Zn3SnSSe2Te (Pmm2) by DFT-PBEsol → ΔH$_f$ -0.34 eV atom⁻¹
monoclinic Pt1 S2 Se2 Zr1 (Pm, No. 6) by GW (G0W0@PBE) → calculated E$_g$ 0.91 eV
tetragonal Co5 Ge2 Si3 (P4/mmm, No. 123), (001) in-plane biaxial strain of +2.25%, no out-of-plane cell relaxation by DFT-PBEsol → DOS near E$_F$ (about ±0.2 eV) 0.687 states/eV per atom, degree of spin polarisation around E$_F$ -29.40 %, largest local spin magnetic moment μ$_{spin}$ 0.599 μ_B, strain energy per atom 14.54 meV/atom, mean biaxial stress (tension positive) 8.635 GPa
hexagonal potassium lanthanum fluoride (P-6m2, No. 187) by PBE+D3(BJ) → atomic volume 13.9 Å³/atom
orthorhombic Ge2 Ir1 Pt1 (Pmn2$_1$, No. 31), 3 GPa by DFT (r2SCAN) → atomic volume 15.7 Å³/atom
MnZrO3 (R-3) by DFT (r2SCAN) → ΔH$_f$ -3.01 eV atom⁻¹
hexagonal Co6 Ge4 Si2 Ti1 (P-6m2, No. 187) by optB88-vdW → ΔH$_f$ -0.33 eV atom⁻¹
rhombohedral Co3 Ta1 (R-3m, No. 166), uniaxial strain ∥ [0001]: +4.5% by MACE-MPA-0 (machine-learned potential) → strain energy per atom 22.45 meV/atom, uniaxial stress σ (positive in tension) 12.73 GPa
TaN (P63/mmc), -3% biaxial strain in the (0001) plane by PET-OMat-S (machine-learned potential) → strain energy per atom 44.25 meV/atom, mean biaxial stress (tension positive) -22.21 GPa
ScIn3O6 (R3), +0.8% biaxial strain in the (0001) plane by DFT-PBE (remark: doubtful) → hole eff. mass (directional harmonic avg.) 2.125 m0
bcc tantalum by DFT-PBEsol → crystal density 16.99 g/cm^3, average nearest-neighbor distance 2.843 Å, a 3.283 Å, average distance from the Ta site to its 8 nearest neighbors 2.843 Å; vs experiment: density 16.6 g/cm³ (cubic), a = 3.303 Å (cubic)
trigonal Mo1 Se4 W1 (P-3m1, No. 164) by GFN1-xTB (tight binding) → atomic volume 19.3 Å³/atom